First-principles data

KLaSi in P4/nmm | r2SCAN | density 2.56 g/cm³ | energy above competing phases 281 meV/atom | cohesive energy 3.41 eV/atom
ZrRu2O5 in #15 | r2SCAN | density 6.79 g/cm³ | energy above competing phases 172 meV/atom | cohesive energy 5.96 eV/atom
MnFe5B3 in #69 | r2SCAN | density 7.29 g/cm³ | energy above competing phases 25 meV/atom | cohesive energy 5.25 eV/atom | states at Fermi level 0.46 per eV per atom
Cu5Si2S in P-1 | r2SCAN | density 6.02 g/cm³ | energy above competing phases 54 meV/atom | cohesive energy 4.12 eV/atom | states at Fermi level 0.22 per eV per atom
V2O5 in Pnma | r2SCAN+U+rVV10 | density 3.48 g/cm³ | energy above competing phases 18 meV/atom; vs expt.: V2O5 (orthorhombic, Pmmn): density = 3.36 g/cm³
NaCaY2Mn2Zr2O12 in #1 | r2SCAN | density 5.13 g/cm³ | cohesive energy 6.29 eV/atom | states at Fermi level 0.063 per eV per atom
Rh2S3 in R-3c | r2SCAN | density 6.14 g/cm³ | cohesive energy 4.58 eV/atom; vs expt.: Rh2S3 (Pbcn): cohesive energy = 4.61 eV per atom; Rh2S3 (orthorhombic, Pbcn): density = 6.4 g/cm³
AlTiTaO6 in #30 | r2SCAN | density 6.40 g/cm³ | energy above competing phases 30 meV/atom | cohesive energy 6.90 eV/atom
FeCo4Ga in #12 | r2SCAN | density 8.71 g/cm³ | energy above competing phases 55 meV/atom | cohesive energy 4.52 eV/atom | states at Fermi level 0.68 per eV per atom
CuBS2 in #21 | r2SCAN | density 4.08 g/cm³ | energy above competing phases 41 meV/atom | cohesive energy 4.40 eV/atom
ZrVSbO7 in #62 | r2SCAN+rVV10 | density 4.34 g/cm³ | energy above competing phases -8 meV/atom | cohesive energy 5.92 eV/atom
B6As in R-3m | r2SCAN | density 3.60 g/cm³ | energy above competing phases -180 meV/atom | cohesive energy 5.93 eV/atom; vs expt.: density = 3.58 g/cm³ (rhombohedral)
Lu4Cu4O9 in #11 | r2SCAN+U | density 7.78 g/cm³ | energy above competing phases 50 meV/atom
ZrRuO4 in #13 | r2SCAN | density 6.16 g/cm³ | energy above competing phases 155 meV/atom | cohesive energy 6.20 eV/atom
Pb2F3 in P-3 | r2SCAN+rVV10 | density 8.34 g/cm³ | energy above competing phases 42 meV/atom | cohesive energy 4.06 eV/atom | states at Fermi level 0.04 per eV per atom
Cr2RuSb6 in #61 | r2SCAN+rVV10 | density 7.49 g/cm³ | energy above competing phases 164 meV/atom | cohesive energy 3.44 eV/atom | states at Fermi level 0.24 per eV per atom
YC3N5 in #59 | r2SCAN+rVV10 | density 3.01 g/cm³ | energy above competing phases 222 meV/atom | cohesive energy 6.10 eV/atom
CsNaPbF6 in #149 | r2SCAN+rVV10 | density 4.24 g/cm³ | energy above competing phases 42 meV/atom | cohesive energy 3.76 eV/atom
BaTi2Se5 in P21/m | r2SCAN | density 5.09 g/cm³ | energy above competing phases 27 meV/atom | cohesive energy 4.57 eV/atom | states at Fermi level 0.28 per eV per atom
ScVO(PO4) in #15 | r2SCAN+U | density 3.60 g/cm³ | energy above competing phases 35 meV/atom
MgSnO in #51 | r2SCAN+rVV10 | density 5.77 g/cm³ | energy above competing phases 72 meV/atom | cohesive energy 4.66 eV/atom | states at Fermi level 0.15 per eV per atom
TiReO4 in #109 | r2SCAN | density 7.75 g/cm³ | energy above competing phases 114 meV/atom | cohesive energy 6.30 eV/atom | states at Fermi level 0.25 per eV per atom
Sr2Nb2O5 in I4/mmm | r2SCAN | density 5.73 g/cm³ | energy above competing phases 62 meV/atom | cohesive energy 6.26 eV/atom | states at Fermi level 0.29 per eV per atom
ZrSn2O6 in #14 | r2SCAN+rVV10 | density 6.56 g/cm³ | energy above competing phases 32 meV/atom | cohesive energy 5.87 eV/atom
RbNdTa2O6 in #51 | r2SCAN | density 8.72 g/cm³ | energy above competing phases 128 meV/atom | states at Fermi level 0.32 per eV per atom
Na7AgPd4Te7Se in #8 | r2SCAN | density 5.28 g/cm³ | energy above competing phases 38 meV/atom | cohesive energy 3.00 eV/atom
MnZn2Ga2P4 in #160 | r2SCAN+rVV10 | density 4.41 g/cm³ | energy above competing phases 23 meV/atom | cohesive energy 3.42 eV/atom
In3Ge2 in P321, no spin | r2SCAN | density 6.03 g/cm³ | cohesive energy 2.97 eV/atom | states at Fermi level 0.404 per eV per atom
Mo5Si2 in #139 | r2SCAN | density 8.67 g/cm³ | energy above competing phases 140 meV/atom | cohesive energy 5.56 eV/atom | states at Fermi level 0.39 per eV per atom
RhSbTe2S in #62 | vdW-DF3-opt2 | density 6.98 g/cm³ | energy above competing phases 96 meV/atom
ZnSiP2 in P-4m2 | r2SCAN | density 3.42 g/cm³ | energy above competing phases 48 meV/atom | cohesive energy 3.59 eV/atom; vs expt.: ZnSiP2 (I-42d): density = 3.39 g/cm³ (X-ray)
vanadium diselenide in #205 | r2SCAN+rVV10 | density 5.76 g/cm³ | cohesive energy 4.27 eV/atom